orthorhombic La₂Ti₂O₇ (Cmc2₁, No. 36) was studied in r2SCAN+U, where its heat of formation equals -3.65 eV atom⁻¹.